Calculated properties

When a neutral O vacancy in SrIrO4 (space group No. 15) is calculated with DFT (r2SCAN), the total magnetic moment change ΔM upon vacancy formation is 2 Bohr magnetons.

When a neutral Ag vacancy in K2AgP (space group No. 63) is calculated with r2SCAN+rVV10, the total magnetic moment change ΔM upon vacancy formation is 1 Bohr magnetons.